First-principles data

1. SrPd2Al (P63/mmc, hexagonal): r2SCAN meta-GGA (remark: metallic, and in good metals electrons carry most of the heat) Wiedemann–Franz estimate of κe at T = 300 K 68 W m⁻¹ K⁻¹, Pugh's ductility index (B/G) 2.27, longitudinal sound velocity 3.96 km/s, transverse sound velocity 2.09 km/s, mean sound speed 2.33 km/s, Debye temperature θD 248 K, κL,min 0.58 W m⁻¹ K⁻¹
2. YMgZn (P-62m, hexagonal): r2SCAN meta-GGA (remark: metallic, and in good metals electrons carry most of the heat) Wiedemann–Franz estimate of κe at T = 300 K 16 W m⁻¹ K⁻¹, Pugh's ductility index (B/G) 2.11, longitudinal sound velocity 4.68 km/s, transverse sound velocity 2.52 km/s, mean sound speed 2.82 km/s, Debye temperature θD 297 K, κL,min 0.68 W m⁻¹ K⁻¹
3. Ta4CuGa (I422): r2SCAN meta-GGA (remark: metallic, and in good metals electrons carry most of the heat) Wiedemann–Franz estimate of κe at T = 300 K 12 W m⁻¹ K⁻¹, Pugh's ductility index (B/G) 1.82, longitudinal sound velocity 5.00 km/s, transverse sound velocity 2.82 km/s, mean sound speed 3.13 km/s, Debye temperature θD 368 K, κL,min 0.92 W m⁻¹ K⁻¹
4. CaGa3Ge (Cm, monoclinic): r2SCAN meta-GGA (remark: metallic, and in good metals electrons carry most of the heat) PBEsol Wiedemann-Franz electronic thermal conductivity κel at 300 K 20 W m⁻¹ K⁻¹, Pugh's ductility index (B/G) 1.92, longitudinal sound velocity 4.28 km/s, transverse sound velocity 2.37 km/s, mean sound speed 2.64 km/s, Debye temperature θD 287 K, κL,min 0.67 W m⁻¹ K⁻¹
5. Ti4AlC2As (P-6m2): r2SCAN meta-GGA (remark: metallic, and in good metals electrons carry most of the heat) Wiedemann–Franz estimate of κe at T = 300 K 22 W m⁻¹ K⁻¹, Pugh's ductility index (B/G) 1.72, longitudinal sound velocity 7.59 km/s, transverse sound velocity 4.34 km/s, mean sound speed 4.82 km/s, Debye temperature θD 601 K, κL,min 1.6 W m⁻¹ K⁻¹
6. Mn3FeB4 (Pm, monoclinic): r2SCAN meta-GGA (remark: metallic, and in good metals electrons carry most of the heat) PBEsol Wiedemann-Franz electronic thermal conductivity κel at 300 K 18 W m⁻¹ K⁻¹, Pugh's ductility index (B/G) 1.23, longitudinal sound velocity 8.56 km/s, transverse sound velocity 5.34 km/s, mean sound speed 5.89 km/s, Debye temperature θD 867 K, κL,min 2.6 W m⁻¹ K⁻¹
7. V3Mo3Si2 (R32, rhombohedral): r2SCAN meta-GGA (remark: metallic, and in good metals electrons carry most of the heat) Wiedemann–Franz estimate of κe at T = 300 K 18 W m⁻¹ K⁻¹, Pugh's ductility index (B/G) 1.72, longitudinal sound velocity 7.49 km/s, transverse sound velocity 4.29 km/s, mean sound speed 4.77 km/s, Debye temperature θD 594 K, κL,min 1.6 W m⁻¹ K⁻¹
8. BaPd5 (P6/mmm, hexagonal): r2SCAN meta-GGA (remark: metallic, and in good metals electrons carry most of the heat) Wiedemann–Franz estimate of κe at T = 300 K 27 W m⁻¹ K⁻¹, Pugh's ductility index (B/G) 2.68, longitudinal sound velocity 4.18 km/s, transverse sound velocity 2.08 km/s, mean sound speed 2.34 km/s, Debye temperature θD 259 K, κL,min 0.64 W m⁻¹ K⁻¹